## rhombohedral Ni2AuSn4 (R-3m, No. 166), Mo_Au center, 1 out of 4
r²SCAN results
a-axis length: 4.235 Å
unit-cell edge length c: 26.60 Å
mean distance between the dopant and its 8 nearest neighbours: 2.748 Å
volume change per atom: -0.124 %

## rhombohedral BaHfS3 (R-3c, No. 167), v_Ba[0] center, calculated in a cell of 30 atoms
LDA results
remark: doubtful
total spin moment per cell: 0.004 μB